DFT results

With PBE0-D3(BJ), we obtain for gaseous Co(mmp)3 (mmp: 1-methoxy-2-methyl-2-propoxo) (remark: a ground state's spin is unsure) a shortest Co-O distance, centre to ligand of 1.767 Å, a d_max(Co-O), center to ligand of 3.384 Å, an IAO charge on the central Co of 1.60 e and a Bader partial charge on the Co centre of 1.68 e.